Relaxed structures from a DFT study of the reaction N-H* + BCl3 → N-BCl2* + HCl (first ligand exchange) on α-cristobalite SiO2(101) with 4.9 NH2 per nm²

They can include metastable forms, forms that only their symmetry keeps from distorting, and reference structures, such as a clean host or a free molecule. Many lattices were held, and may come from another functional. Learned potentials proposed many of the starting structures, and made any amorphous part.

A slab (1 B, 3 Cl, 24 H, 8 N, 56 O and 32 Si atoms), relaxed in r2SCAN+rVV10 with the first 40 atoms held:
124
Lattice="12.8567 0 0 -2.0524 12.6918 0 0 0 25" pbc="T T F"
H 7.08 2.814 6
H 3.353 5.987 6
H -0.375 9.16 6
H 8.755 12.333 6
H 1.73 0.184 6.474
H 10.859 3.357 6.474
H 7.132 6.53 6.474
H 3.405 9.703 6.474
O 5.86 1.102 7.332
O 2.133 4.275 7.332
O 11.262 7.448 7.332
O 7.535 10.621 7.332
Si 6.589 2.542 7.355
Si 2.862 5.715 7.355
Si -0.866 8.888 7.355
Si 8.264 12.061 7.355
Si 2.254 0.295 7.843
O 9.267 0.518 7.774
Si 11.383 3.467 7.843
O 5.539 3.691 7.774
Si 7.656 6.64 7.843
O 1.812 6.864 7.774
Si 3.929 9.813 7.843
O 10.941 10.037 7.774
O 0 2.816 7.898
O 9.129 5.989 7.898
O 5.402 9.162 7.898
O 1.675 12.335 7.898
Si 5.232 0.017 8.345
O 2.383 1.84 8.29
Si 1.505 3.19 8.345
O 11.512 5.013 8.29
Si 10.634 6.363 8.345
O 7.785 8.186 8.29
Si 6.907 9.536 8.345
O 4.058 11.358 8.29
O 7.806 2.577 8.414
O 4.078 5.75 8.414
O 0.351 8.923 8.414
O 9.481 12.096 8.414
Si 5.379 4.895 8.849
Si 9.106 1.72 8.852
O 10.41 2.675 8.868
O 6.682 5.848 8.865
Si 1.649 8.066 8.851
O 2.953 9.019 8.867
Si 10.777 11.238 8.851
O -0.772 12.189 8.866
O 5.227 0.63 9.844
O 1.563 3.831 9.822
O 10.667 7.002 9.821
O 6.945 10.155 9.834
O 5.193 4.321 10.346
O 1.434 7.489 10.345
O 10.546 10.671 10.343
O 8.915 1.156 10.356
O 0.222 2.084 11.242
Si 4.652 0.385 11.332
Si 0.934 3.534 11.27
O 9.234 5.366 11.3
Si 10.023 6.778 11.275
O 5.511 8.544 11.336
Si 6.329 9.939 11.308
O 1.828 11.655 11.375
O -0.151 4.696 11.595
O 9.033 7.994 11.617
O 5.337 11.171 11.632
O 3.633 1.575 11.737
Si -1.732 10.825 11.846
Si 9.458 1.345 11.869
Si 5.722 4.523 11.862
Si 1.997 7.627 11.857
O -0.266 10.16 11.926
O 10.934 0.714 12.035
O 7.189 3.869 12.047
O 3.47 6.99 11.971
O 9.572 2.905 12.284
O 5.851 6.078 12.28
O 2.086 9.168 12.334
O -1.595 12.38 12.282
O 5.855 0.427 12.409
Si 12.474 1.073 12.363
O 2.086 3.604 12.398
Si 8.719 4.278 12.389
O 11.236 6.767 12.356
Si 4.977 7.439 12.398
O 7.507 9.94 12.416
Si 1.237 10.547 12.404
Si -0.324 5.878 12.681
Si 3.41 2.763 12.821
O 4.689 3.756 12.837
O 0.987 6.785 12.816
Si 8.828 9.087 12.812
Si 5.125 12.269 12.811
O 8.465 0.564 12.878
O 10.129 10.055 12.861
N -0.247 1.865 13.883
N 9.049 4.95 13.929
N 5.16 8.087 13.958
N 1.375 11.162 13.992
H -0.512 3.986 14.074
H 8.798 5.928 14.083
H 4.987 9.082 14.085
N -0.757 4.991 14.181
H 11.053 4.994 14.191
H 0.9 12.042 14.168
H 0.698 1.87 14.265
N 8.605 8.318 14.306
N 4.883 11.522 14.318
N 3.078 2.093 14.358
H 11.972 1.563 14.611
H 3.924 11.439 14.635
H 4.792 7.566 14.744
H 7.662 8.262 14.669
H 1.155 10.513 14.739
H 3.821 1.543 14.774
H 8.825 4.41 14.756
H 2.753 2.768 15.047
H 9.307 8.369 15.03
H 5.522 11.684 15.081
B -0.268 5.47 15.598
Cl 1.557 5.14 15.716
Cl -0.647 7.28 15.738
Cl 11.655 4.481 16.849

A slab (1 B, 3 Cl, 24 H, 8 N, 56 O and 32 Si atoms), relaxed in r2SCAN+rVV10 with the first 40 atoms held:
124
Lattice="12.8567 0 0 -2.0524 12.6918 0 0 0 25" pbc="T T F"
H 7.08 2.814 6
H 3.353 5.987 6
H -0.375 9.16 6
H 8.755 12.333 6
H 1.73 0.184 6.474
H 10.859 3.357 6.474
H 7.132 6.53 6.474
H 3.405 9.703 6.474
O 5.86 1.102 7.332
O 2.133 4.275 7.332
O 11.262 7.448 7.332
O 7.535 10.621 7.332
Si 6.589 2.542 7.355
Si 2.862 5.715 7.355
Si -0.866 8.888 7.355
Si 8.264 12.061 7.355
Si 2.254 0.295 7.843
O 9.267 0.518 7.774
Si 11.383 3.467 7.843
O 5.539 3.691 7.774
Si 7.656 6.64 7.843
O 1.812 6.864 7.774
Si 3.929 9.813 7.843
O 10.941 10.037 7.774
O 0 2.816 7.898
O 9.129 5.989 7.898
O 5.402 9.162 7.898
O 1.675 12.335 7.898
Si 5.232 0.017 8.345
O 2.383 1.84 8.29
Si 1.505 3.19 8.345
O 11.512 5.013 8.29
Si 10.634 6.363 8.345
O 7.785 8.186 8.29
Si 6.907 9.536 8.345
O 4.058 11.358 8.29
O 7.806 2.577 8.414
O 4.078 5.75 8.414
O 0.351 8.923 8.414
O 9.481 12.096 8.414
Si 9.106 1.72 8.848
Si 5.381 4.896 8.849
O 10.407 2.677 8.871
O 6.685 5.848 8.866
Si 1.646 8.064 8.857
O 2.954 9.017 8.866
Si 10.778 11.237 8.85
O -0.773 12.19 8.867
O 5.211 0.637 9.843
O 1.545 3.828 9.821
O 10.698 7.027 9.801
O 6.942 10.142 9.843
O 1.42 7.492 10.349
O 10.539 10.662 10.338
O 8.901 1.166 10.355
O 5.231 4.326 10.356
Si 10.049 6.821 11.246
Si 4.63 0.403 11.335
O 0.208 2.116 11.287
Si 0.903 3.579 11.278
O 9.247 5.394 11.255
O 5.444 8.578 11.344
Si 6.31 9.943 11.313
O 1.804 11.675 11.382
O 9.017 8.015 11.535
O -0.169 4.752 11.573
O 5.361 11.209 11.628
O 3.624 1.599 11.757
Si -1.751 10.824 11.845
Si 9.453 1.344 11.863
Si 5.692 4.571 11.887
Si 1.939 7.629 11.879
O -0.285 10.166 11.94
O 10.922 0.719 12.03
O 3.418 6.993 12
O 7.182 3.963 12.163
O 9.566 2.925 12.258
Si 8.738 4.294 12.301
O 5.813 6.126 12.285
O 2.064 9.181 12.332
O -1.615 12.38 12.265
O 5.846 0.445 12.401
Si 12.464 1.077 12.384
O 2.079 3.656 12.384
O 11.209 6.81 12.355
Si 4.913 7.477 12.411
O 7.474 9.899 12.441
Si 1.22 10.559 12.409
Si 3.379 2.798 12.827
O 4.676 3.779 12.847
Si -0.38 5.861 12.755
O 0.925 6.817 12.842
Si 8.818 9.055 12.775
O 10.096 10.049 12.849
Si 5.114 12.295 12.811
O 8.448 0.604 12.887
N 12.559 1.81 13.918
N 9.18 5.022 13.899
H 12.194 3.963 14.007
H 10.275 5.019 13.988
H 8.888 6.016 14.008
N 5.104 8.121 13.972
N 1.369 11.181 13.994
N 11.996 4.964 14.125
H 4.957 9.12 14.094
N 8.633 8.156 14.219
H 0.904 12.068 14.165
H 0.633 1.896 14.318
N 4.864 11.544 14.313
N 3.019 2.17 14.372
H 11.908 1.529 14.64
H 3.903 11.472 14.626
H 8.872 4.513 14.73
H 7.718 8.209 14.653
H 1.139 10.541 14.746
H 3.75 1.656 14.848
H 4.703 7.616 14.751
H 9.377 8.194 14.91
H 2.626 2.851 15.019
H 5.502 11.694 15.079
B -0.677 5.348 15.56
Cl -1.044 7.182 15.758
Cl 1.068 4.975 16.162
Cl 10.963 4.341 16.613

A slab (1 B, 3 Cl, 24 H, 8 N, 56 O and 32 Si atoms), relaxed in r2SCAN+rVV10 with the first 40 atoms held:
124
Lattice="12.8567 0 0 -2.0524 12.6918 0 0 0 25" pbc="T T F"
H 7.08 2.814 6
H 3.353 5.987 6
H -0.375 9.16 6
H 8.755 12.333 6
H 1.73 0.184 6.474
H 10.859 3.357 6.474
H 7.132 6.53 6.474
H 3.405 9.703 6.474
O 5.86 1.102 7.332
O 2.133 4.275 7.332
O 11.262 7.448 7.332
O 7.535 10.621 7.332
Si 6.589 2.542 7.355
Si 2.862 5.715 7.355
Si -0.866 8.888 7.355
Si 8.264 12.061 7.355
Si 2.254 0.295 7.843
O 9.267 0.518 7.774
Si 11.383 3.467 7.843
O 5.539 3.691 7.774
Si 7.656 6.64 7.843
O 1.812 6.864 7.774
Si 3.929 9.813 7.843
O 10.941 10.037 7.774
O 0 2.816 7.898
O 9.129 5.989 7.898
O 5.402 9.162 7.898
O 1.675 12.335 7.898
Si 5.232 0.017 8.345
O 2.383 1.84 8.29
Si 1.505 3.19 8.345
O 11.512 5.013 8.29
Si 10.634 6.363 8.345
O 7.785 8.186 8.29
Si 6.907 9.536 8.345
O 4.058 11.358 8.29
O 7.806 2.577 8.414
O 4.078 5.75 8.414
O 0.351 8.923 8.414
O 9.481 12.096 8.414
Si 9.106 1.72 8.848
Si 5.381 4.896 8.85
O 10.407 2.677 8.87
O 6.685 5.849 8.866
Si 1.646 8.064 8.856
O 2.953 9.017 8.866
Si 10.777 11.237 8.851
O -0.773 12.19 8.867
O 5.214 0.637 9.843
O 1.546 3.828 9.822
O 10.697 7.027 9.801
O 6.938 10.143 9.842
O 1.418 7.493 10.348
O 10.539 10.662 10.338
O 8.9 1.163 10.353
O 5.231 4.327 10.357
Si 10.048 6.822 11.246
Si 4.631 0.402 11.333
O 0.205 2.115 11.286
Si 0.904 3.578 11.278
O 9.242 5.398 11.254
O 5.442 8.578 11.345
Si 6.306 9.945 11.312
O 1.803 11.674 11.376
O 9.016 8.017 11.536
O -0.167 4.751 11.574
O 5.355 11.21 11.629
O 3.624 1.599 11.749
Si 11.105 10.824 11.847
Si 9.452 1.345 11.861
Si 5.689 4.572 11.888
Si 1.936 7.629 11.879
O -0.285 10.167 11.942
O 10.921 0.72 12.029
O 3.415 6.991 11.999
O 9.564 2.926 12.25
O 7.179 3.965 12.165
Si 8.735 4.295 12.297
O 5.808 6.128 12.287
O 2.063 9.181 12.331
O -1.616 12.381 12.267
O 5.843 0.446 12.403
Si 12.462 1.077 12.383
O 2.077 3.65 12.388
O 11.207 6.808 12.356
Si 4.909 7.478 12.412
O 7.473 9.904 12.437
Si 1.221 10.561 12.408
Si 3.38 2.793 12.825
O 4.674 3.778 12.847
Si -0.381 5.86 12.756
O 0.922 6.818 12.843
Si 8.814 9.058 12.774
O 10.095 10.049 12.85
Si 5.113 12.297 12.813
O 8.445 0.608 12.885
N 12.557 1.812 13.917
N 9.179 5.019 13.896
H 12.197 3.961 14.007
H 10.272 5.015 13.981
H 8.89 6.013 14.009
N 5.094 8.125 13.972
N 1.376 11.187 13.99
N 11.995 4.961 14.125
H 4.963 9.127 14.091
N 8.62 8.162 14.218
H 0.905 12.069 14.165
H 0.63 1.894 14.321
N 4.871 11.548 14.316
N 3.03 2.151 14.367
H 11.904 1.533 14.637
H 7.696 8.204 14.636
H 3.91 11.469 14.632
H 8.878 4.509 14.729
H 1.165 10.546 14.746
H 3.766 1.63 14.828
H 4.686 7.629 14.754
H 9.35 8.21 14.92
H 2.645 2.824 15.027
H 5.507 11.713 15.081
B -0.699 5.343 15.564
Cl -1.088 7.172 15.76
Cl 1.035 4.982 16.198
Cl 10.93 4.324 16.6

A slab (1 B, 3 Cl, 24 H, 8 N, 56 O and 32 Si atoms), relaxed in r2SCAN+rVV10 with the first 40 atoms held:
124
Lattice="12.8567 0 0 -2.0524 12.6918 0 0 0 25" pbc="T T F"
H 7.08 2.814 6
H 3.353 5.987 6
H -0.375 9.16 6
H 8.755 12.333 6
H 1.73 0.184 6.474
H 10.859 3.357 6.474
H 7.132 6.53 6.474
H 3.405 9.703 6.474
O 5.86 1.102 7.332
O 2.133 4.275 7.332
O 11.262 7.448 7.332
O 7.535 10.621 7.332
Si 6.589 2.542 7.355
Si 2.862 5.715 7.355
Si -0.866 8.888 7.355
Si 8.264 12.061 7.355
Si 2.254 0.295 7.843
O 9.267 0.518 7.774
Si 11.383 3.467 7.843
O 5.539 3.691 7.774
Si 7.656 6.64 7.843
O 1.812 6.864 7.774
Si 3.929 9.813 7.843
O 10.941 10.037 7.774
O 0 2.816 7.898
O 9.129 5.989 7.898
O 5.402 9.162 7.898
O 1.675 12.335 7.898
Si 5.232 0.017 8.345
O 2.383 1.84 8.29
Si 1.505 3.19 8.345
O 11.512 5.013 8.29
Si 10.634 6.363 8.345
O 7.785 8.186 8.29
Si 6.907 9.536 8.345
O 4.058 11.358 8.29
O 7.806 2.577 8.414
O 4.078 5.75 8.414
O 0.351 8.923 8.414
O 9.481 12.096 8.414
Si 9.104 1.716 8.845
Si 5.378 4.895 8.847
Si 1.651 8.068 8.846
O 10.404 2.678 8.868
O 6.685 5.845 8.867
O 2.955 9.02 8.866
Si 10.777 11.239 8.854
O -0.771 12.188 8.865
O 5.251 0.639 9.835
O 1.545 3.809 9.837
O 10.688 6.983 9.836
O 6.927 10.16 9.832
O 8.891 1.106 10.32
O 5.182 4.331 10.348
O 1.445 7.492 10.338
O 10.553 10.681 10.351
Si 4.657 0.384 11.312
O 0.192 2.068 11.26
Si 0.915 3.509 11.292
O 9.193 5.377 11.273
Si 10.037 6.769 11.289
O 5.524 8.518 11.328
Si 6.319 9.93 11.308
O 1.818 11.662 11.327
O -0.144 4.686 11.64
O 9.056 7.99 11.628
O 3.641 1.584 11.687
O 5.302 11.13 11.666
Si 9.458 1.3 11.823
Si 5.678 4.522 11.871
Si 1.986 7.652 11.853
O -0.261 10.164 11.934
Si -1.724 10.838 11.857
O 10.928 0.67 11.966
O 3.455 7 11.999
O 9.588 2.895 12.122
O 7.149 3.861 12.07
Si 8.697 4.213 12.26
O 5.827 6.066 12.318
O 2.099 9.195 12.318
O -1.583 12.385 12.309
O 5.84 0.416 12.407
Si 12.442 1.056 12.389
O 2.072 3.561 12.426
O 11.188 6.667 12.428
Si 4.967 7.446 12.408
O 7.513 9.935 12.396
Si 1.246 10.572 12.384
O 8.448 0.564 12.831
Si 3.401 2.722 12.813
O 4.664 3.743 12.847
Si -0.308 5.843 12.758
O 0.949 6.851 12.802
Si 8.835 9.095 12.812
Si 5.117 12.267 12.819
O 10.138 10.056 12.866
N 12.482 1.8 13.919
N 8.96 4.779 13.939
H 9.809 5.346 14.021
N 5.172 8.113 13.958
N 1.413 11.222 13.952
H 5.064 9.117 14.083
H 1.012 12.144 14.105
H -0.413 4.016 14.227
N 3.143 1.991 14.337
N -0.473 5.041 14.276
H 8.201 5.353 14.304
N 8.6 8.333 14.31
N 4.929 11.559 14.354
H 0.404 1.568 14.522
H 11.612 1.837 14.461
H 9.156 3.863 14.63
H 7.645 8.303 14.648
H 1.173 10.619 14.729
H 3.968 11.43 14.653
H 3.966 1.6 14.78
H 4.803 7.622 14.761
H 2.65 2.555 15.018
H 9.259 8.49 15.058
H 5.491 11.934 15.107
Cl 9.623 2.475 15.532
B -0.445 5.602 15.552
Cl -0.648 7.359 15.746
Cl -0.217 4.627 16.992

A slab (1 B, 3 Cl, 24 H, 8 N, 56 O and 32 Si atoms), relaxed in r2SCAN+rVV10 with the first 40 atoms held:
124
Lattice="12.8567 0 0 -2.0524 12.6918 0 0 0 25" pbc="T T F"
H 7.08 2.814 6
H 3.353 5.987 6
H -0.375 9.16 6
H 8.755 12.333 6
H 1.73 0.184 6.474
H 10.859 3.357 6.474
H 7.132 6.53 6.474
H 3.405 9.703 6.474
O 5.86 1.102 7.332
O 2.133 4.275 7.332
O 11.262 7.448 7.332
O 7.535 10.621 7.332
Si 6.589 2.542 7.355
Si 2.862 5.715 7.355
Si -0.866 8.888 7.355
Si 8.264 12.061 7.355
Si 2.254 0.295 7.843
O 9.267 0.518 7.774
Si 11.383 3.467 7.843
O 5.539 3.691 7.774
Si 7.656 6.64 7.843
O 1.812 6.864 7.774
Si 3.929 9.813 7.843
O 10.941 10.037 7.774
O 0 2.816 7.898
O 9.129 5.989 7.898
O 5.402 9.162 7.898
O 1.675 12.335 7.898
Si 5.232 0.017 8.345
O 2.383 1.84 8.29
Si 1.505 3.19 8.345
O 11.512 5.013 8.29
Si 10.634 6.363 8.345
O 7.785 8.186 8.29
Si 6.907 9.536 8.345
O 4.058 11.358 8.29
O 7.806 2.577 8.414
O 4.078 5.75 8.414
O 0.351 8.923 8.414
O 9.481 12.096 8.414
Si 5.379 4.895 8.849
Si 9.105 1.719 8.853
O 10.41 2.674 8.868
O 6.682 5.849 8.865
Si 1.649 8.066 8.851
O 2.954 9.019 8.868
Si 10.777 11.238 8.85
O -0.772 12.189 8.867
O 5.227 0.635 9.841
O 1.565 3.832 9.821
O 10.671 7.001 9.822
O 6.944 10.157 9.833
O 5.19 4.321 10.345
O 1.436 7.49 10.346
O 10.548 10.671 10.344
O 8.914 1.154 10.356
O 0.22 2.091 11.243
Si 4.652 0.392 11.33
Si 0.935 3.54 11.269
O 9.23 5.373 11.302
Si 10.024 6.782 11.276
O 5.511 8.547 11.337
Si 6.33 9.942 11.307
O 1.827 11.663 11.372
O -0.145 4.707 11.591
O 9.037 8.003 11.611
O 5.337 11.173 11.631
O 3.633 1.581 11.736
Si -1.731 10.83 11.847
Si 9.456 1.347 11.869
Si 5.721 4.525 11.861
Si 1.998 7.633 11.858
O -0.264 10.168 11.931
O 10.933 0.718 12.037
O 7.188 3.871 12.045
O 3.47 6.995 11.976
O 9.568 2.908 12.282
O 5.852 6.081 12.277
O 2.09 9.176 12.329
O -1.595 12.385 12.28
O 5.858 0.435 12.403
Si 12.473 1.078 12.362
O 2.087 3.611 12.397
Si 8.717 4.282 12.389
O 11.234 6.771 12.36
Si 4.978 7.442 12.399
O 7.508 9.943 12.415
Si 1.241 10.554 12.402
Si -0.322 5.885 12.681
Si 3.41 2.768 12.821
O 4.688 3.763 12.84
O 0.985 6.798 12.82
Si 8.831 9.091 12.81
Si 5.124 12.273 12.809
O 8.465 0.566 12.881
O 10.13 10.06 12.863
N -0.245 1.869 13.882
N 9.046 4.952 13.93
N 5.164 8.089 13.96
N 1.392 11.166 13.991
H -0.505 3.985 14.063
H 8.796 5.93 14.082
H 5.007 9.086 14.087
N -0.75 4.989 14.178
H 11.059 4.992 14.19
H 0.91 12.041 14.176
H 0.699 1.87 14.265
N 8.608 8.311 14.299
N 4.876 11.521 14.314
N 3.077 2.098 14.358
H 11.971 1.572 14.609
H 3.909 11.425 14.606
H 4.785 7.575 14.744
H 7.663 8.254 14.658
H 1.183 10.512 14.736
H 3.821 1.547 14.771
H 8.814 4.412 14.755
H 2.755 2.774 15.046
H 9.306 8.367 15.026
H 5.481 11.73 15.093
B -0.262 5.453 15.601
Cl 1.568 5.151 15.708
Cl -0.673 7.252 15.772
Cl 11.683 4.422 16.837

A slab (1 B, 3 Cl, 24 H, 8 N, 56 O and 32 Si atoms), relaxed in r2SCAN+rVV10 with the first 40 atoms held:
124
Lattice="12.8567 0 0 -2.0524 12.6918 0 0 0 25" pbc="T T F"
H 7.08 2.814 6
H 3.353 5.987 6
H -0.375 9.16 6
H 8.755 12.333 6
H 1.73 0.184 6.474
H 10.859 3.357 6.474
H 7.132 6.53 6.474
H 3.405 9.703 6.474
O 5.86 1.102 7.332
O 2.133 4.275 7.332
O 11.262 7.448 7.332
O 7.535 10.621 7.332
Si 6.589 2.542 7.355
Si 2.862 5.715 7.355
Si -0.866 8.888 7.355
Si 8.264 12.061 7.355
Si 2.254 0.295 7.843
O 9.267 0.518 7.774
Si 11.383 3.467 7.843
O 5.539 3.691 7.774
Si 7.656 6.64 7.843
O 1.812 6.864 7.774
Si 3.929 9.813 7.843
O 10.941 10.037 7.774
O 0 2.816 7.898
O 9.129 5.989 7.898
O 5.402 9.162 7.898
O 1.675 12.335 7.898
Si 5.232 0.017 8.345
O 2.383 1.84 8.29
Si 1.505 3.19 8.345
O 11.512 5.013 8.29
Si 10.634 6.363 8.345
O 7.785 8.186 8.29
Si 6.907 9.536 8.345
O 4.058 11.358 8.29
O 7.806 2.577 8.414
O 4.078 5.75 8.414
O 0.351 8.923 8.414
O 9.481 12.096 8.414
Si 9.105 1.72 8.85
Si 5.381 4.895 8.847
O 10.408 2.676 8.867
O 6.683 5.85 8.865
Si 1.649 8.066 8.854
O 2.954 9.02 8.866
Si 10.777 11.238 8.851
O -0.772 12.188 8.867
O 5.239 0.64 9.836
O 1.536 3.814 9.837
O 10.695 7.007 9.813
O 6.922 10.166 9.83
O 5.213 4.307 10.339
O 10.541 10.668 10.344
O 8.906 1.156 10.351
O 1.439 7.498 10.352
Si 4.631 0.409 11.311
O 0.172 2.108 11.285
Si 0.898 3.554 11.295
O 9.23 5.405 11.296
Si 10.039 6.817 11.261
O 5.434 8.599 11.334
Si 6.289 9.972 11.301
O 1.786 11.69 11.343
O 9.025 8.033 11.537
O -0.154 4.739 11.625
O 5.317 11.216 11.629
O 3.618 1.615 11.678
Si 9.439 1.36 11.865
Si 5.696 4.558 11.863
Si 1.962 7.661 11.877
Si 11.101 10.833 11.853
O 3.434 7.024 12.037
O -0.289 10.174 11.957
O 10.902 0.718 12.053
O 7.17 3.921 12.104
O 9.576 2.942 12.221
O 5.835 6.123 12.213
Si 8.709 4.286 12.332
O 2.073 9.214 12.325
O -1.619 12.389 12.277
O 5.812 0.451 12.41
Si 12.44 1.075 12.394
O 2.054 3.597 12.431
O 11.216 6.814 12.368
Si 4.957 7.473 12.399
O 7.481 9.949 12.396
Si 1.22 10.589 12.392
Si 3.4 2.771 12.794
O 4.645 3.804 12.816
Si -0.359 5.884 12.756
O 0.93 6.865 12.844
Si 8.801 9.085 12.762
Si 5.095 12.31 12.812
O 8.422 0.616 12.868
O 10.096 10.058 12.864
N 12.557 1.792 13.942
N 9.068 5.026 13.937
H 8.835 6.04 13.92
H 10.116 5.008 14.026
N 5.241 8.075 13.959
N 1.39 11.239 13.963
H 0.969 12.151 14.119
N -0.772 5.068 14.194
N 8.569 8.196 14.199
H 5.036 9.046 14.173
N 3.167 2.033 14.325
H -0.506 4.087 14.264
N 4.875 11.557 14.322
H 0.598 1.697 14.407
H 7.599 8.096 14.489
H 11.803 1.613 14.594
H 3.907 11.444 14.604
H 3.994 1.553 14.67
H 1.157 10.631 14.737
H 5.098 7.476 14.761
H 9.17 8.332 14.999
H 2.87 2.671 15.055
H -0.769 5.517 15.1
H 5.444 11.865 15.098
B 8.523 4.492 15.325
Cl 6.695 4.745 15.376
Cl 8.974 2.71 15.494
Cl 9.368 5.519 16.63

A slab (1 B, 3 Cl, 24 H, 8 N, 56 O and 32 Si atoms), relaxed in r2SCAN+rVV10 with the first 40 atoms held:
124
Lattice="12.8567 0 0 -2.0524 12.6918 0 0 0 25" pbc="T T F"
H 7.08 2.814 6
H 3.353 5.987 6
H -0.375 9.16 6
H 8.755 12.333 6
H 1.73 0.184 6.474
H 10.859 3.357 6.474
H 7.132 6.53 6.474
H 3.405 9.703 6.474
O 5.86 1.102 7.332
O 2.133 4.275 7.332
O 11.262 7.448 7.332
O 7.535 10.621 7.332
Si 6.589 2.542 7.355
Si 2.862 5.715 7.355
Si -0.866 8.888 7.355
Si 8.264 12.061 7.355
Si 2.254 0.295 7.843
O 9.267 0.518 7.774
Si 11.383 3.467 7.843
O 5.539 3.691 7.774
Si 7.656 6.64 7.843
O 1.812 6.864 7.774
Si 3.929 9.813 7.843
O 10.941 10.037 7.774
O 0 2.816 7.898
O 9.129 5.989 7.898
O 5.402 9.162 7.898
O 1.675 12.335 7.898
Si 5.232 0.017 8.345
O 2.383 1.84 8.29
Si 1.505 3.19 8.345
O 11.512 5.013 8.29
Si 10.634 6.363 8.345
O 7.785 8.186 8.29
Si 6.907 9.536 8.345
O 4.058 11.358 8.29
O 7.806 2.577 8.414
O 4.078 5.75 8.414
O 0.351 8.923 8.414
O 9.481 12.096 8.414
Si 9.104 1.72 8.852
O 10.41 2.674 8.867
Si 5.377 4.894 8.852
O 6.682 5.846 8.866
Si 1.649 8.065 8.85
O 2.954 9.018 8.869
Si 10.78 11.239 8.855
O -0.772 12.193 8.865
O 5.24 0.645 9.833
O 1.56 3.84 9.819
O 10.66 7.007 9.817
O 6.937 10.156 9.834
O 1.428 7.475 10.339
O 8.905 1.159 10.355
O 5.174 4.326 10.351
O 10.585 10.688 10.361
O 0.177 2.117 11.229
Si 4.646 0.402 11.31
Si 0.925 3.551 11.263
O 9.2 5.401 11.307
Si 10.004 6.806 11.269
O 5.494 8.556 11.343
Si 6.311 9.953 11.306
O 1.829 11.668 11.352
O -0.141 4.728 11.597
O 9.029 8.037 11.598
O 5.319 11.189 11.617
O 3.601 1.585 11.673
Si 9.429 1.367 11.872
Si 5.695 4.531 11.872
Si 1.982 7.635 11.853
Si -1.734 10.866 11.88
O 3.452 6.996 11.983
O -0.266 10.219 12.038
O 10.902 0.728 12.054
O 7.163 3.88 12.05
O 9.547 2.931 12.272
O 5.826 6.085 12.288
O 11.219 6.797 12.346
O 2.073 9.181 12.294
O -1.623 12.429 12.306
O 5.836 0.443 12.397
Si 12.436 1.116 12.359
O 2.07 3.566 12.398
Si 8.69 4.302 12.388
Si 4.959 7.453 12.406
O 7.487 9.96 12.416
Si 1.27 10.582 12.419
Si -0.344 5.907 12.681
Si 3.416 2.737 12.804
O 0.965 6.817 12.827
Si 8.814 9.114 12.806
Si 5.105 12.283 12.803
O 8.433 0.592 12.88
O 4.661 3.765 12.854
O 10.105 10.094 12.871
N -0.314 1.951 13.858
N 9.011 4.974 13.93
H -0.634 4.011 14.034
N 5.147 8.102 13.964
N 1.546 11.197 13.98
H 8.748 5.95 14.08
H 5.02 9.104 14.089
H 1.584 12.194 14.149
H 0.604 2.227 14.193
N 12.035 5.023 14.167
H 10.987 5.072 14.18
N 3.276 1.985 14.328
N 8.594 8.318 14.287
N 4.893 11.509 14.301
H 2.52 1.325 14.455
H 11.996 1.609 14.639
H 7.649 8.267 14.649
H 3.928 11.344 14.573
H 8.785 4.432 14.756
H 4.758 7.6 14.751
H 1.204 10.697 14.789
H 9.291 8.373 15.015
H 5.452 11.798 15.09
H 3.353 2.566 15.153
B -0.311 5.431 15.598
Cl 1.505 5.065 15.683
Cl -0.67 7.235 15.821
Cl 11.61 4.385 16.808
